Computed values

LiAg2 (P2/m), (001) surface, 20.2 Å film | PBE+D3 | near-Fermi-level density of states (DOS, window half-width ≈ 0.2 eV) 0.304 states/eV per atom
Al2NiPt (Pmmm) | LDA (VWN) | near-Fermi-level density of states (DOS, window half-width ≈ 0.2 eV) 0.375 states/eV per atom | Fermi-surface average of vF 7.508 10⁵ m/s
Si4TiV (F222), (110) facet, film thickness 4.0 Å | DFT (PBE) | near-Fermi-level density of states (DOS, window half-width ≈ 0.2 eV) 0.677 states/eV per atom
PdNi3 (Pmmn), (100) surface, 6.2 Å film | DFT (PBEsol) | near-Fermi-level density of states (DOS, window half-width ≈ 0.2 eV) 1.988 states/eV per atom | near-EF spin polarization -82.81 % | maximum spin magnetic moment on a single atom 0.778 μB
NiSi2 (Fm-3m), (111) facet, film thickness 9.4 Å | LDA (VWN) | near-Fermi-level density of states (DOS, window half-width ≈ 0.2 eV) 0.356 states/eV per atom
COV2 (R-3m) | DFT-LDA | near-Fermi-level density of states (DOS, window half-width ≈ 0.2 eV) 0.508 states/eV per atom | Fermi-surface average of vF 4.164 10⁵ m/s | isotropic shear modulus μ (Hill approximation) 136.9 GPa | modulus of elasticity (Hill average) 355.1 GPa | C11 496.9 GPa | C12 205.1 GPa
CrS4Ti (P2/m), two-dimensional crystal, 2-layer stack | rev-vdW-DF2 | near-Fermi-level density of states (DOS, window half-width ≈ 0.2 eV) 0.341 states/eV per atom | near-EF spin polarization 74.20 % | maximum spin magnetic moment on a single atom 2.176 μB
LaPd2Sb2 (P4/nmm), (100) facet, film thickness 6.9 Å | DFT (PBE) | near-Fermi-level density of states (DOS, window half-width ≈ 0.2 eV) 0.481 states/eV per atom
orthorhombic Ge2Mo, (100) facet, film thickness 9.5 Å | r2SCAN meta-GGA | near-Fermi-level density of states (DOS, window half-width ≈ 0.2 eV) 0.520 states/eV per atom
ordered MoSi0.5Ge0.5 (P21), (100) facet, film thickness 14.8 Å | r2SCAN meta-GGA | near-Fermi-level density of states (DOS, window half-width ≈ 0.2 eV) 0.636 states/eV per atom
Ni3Sn4 (C2/m), (110) facet, film thickness 3.9 Å | r2SCAN meta-GGA | near-Fermi-level density of states (DOS, window half-width ≈ 0.2 eV) 0.736 states/eV per atom
CHfSiTi (Pmn21), (100) facet, film thickness 4.6 Å | r2SCAN meta-GGA | near-Fermi-level density of states (DOS, window half-width ≈ 0.2 eV) 0.572 states/eV per atom
CrSi4W (C2/m), (010) facet, film thickness 9.4 Å | r2SCAN meta-GGA (remark: doubtful) | near-Fermi-level density of states (DOS, window half-width ≈ 0.2 eV) 0.590 states/eV per atom
LuIn3 (Pm-3m) | revPBE+D3(BJ) | near-Fermi-level density of states (DOS, window half-width ≈ 0.2 eV) 0.420 states/eV per atom
CrB-type CaSi (Cmcm), (001) facet, film thickness 5.8 Å | PBE+D3(BJ) | near-Fermi-level density of states (DOS, window half-width ≈ 0.2 eV) 1.084 states/eV per atom
beta-SrSi2 (I41/amd), (110) surface, 6.3 Å film | DFT (PBE) | near-Fermi-level density of states (DOS, window half-width ≈ 0.2 eV) 0.355 states/eV per atom